Calculated properties

| Formula | Space group | Case | Theory | Result |
|---|---|---|---|---|
| CuS₂Y (112̄0) | P3m1 | d_slab = 3.9 Å | GW (G0W0 from PBE) | theoretical lowest direct bandgap 3.652 eV |
| A15 Cr₃Ge | - | Pd_Ge defect, 12.5% Pd doping | LAK | mean density of states in a window of roughly ±0.4 eV centred on E_F 0.770 states/eV per atom |
| SiTi₅ (100) | Cmmm | d_slab = 9.8 Å | PET-OMAD-S (machine-learned potential) | surface energy σ 1.8 J/m^2 |
| AlCuSeTe | Cc | - | HSE12 | hole effective mass (harmonic mean over directions) 0.363 mₑ |